Computed values

* Ni substituting for Ti at the (113) twin boundary in C54 TiSi2, 1.4 solute atoms per nm², with a the shortest axis and c the longest: DFT (r2SCAN) (remark: not checked against measurements) segregation energy relative to the equivalent site in bulk TiSi<sub>2</sub> (negative if bound), most stable site -1.89 eV